Computed values

Within HSE, Y2CaTe4 [P2/m] is found to have an E_form of -1.7 eV atom⁻¹.

Ag4CuLi3 [I4/mmm] was studied in r²SCAN, where its E_form equals -0.1 eV atom⁻¹.

The (0001) facet of Pt3La4Te [P6_3/mmc] was studied in r2SCAN+rVV10, where its γ_surf equals 1.0 J/m^2.

Pt8Pd [I4/mmm] was studied in r²SCAN, where its E_form equals 0.0 eV atom⁻¹.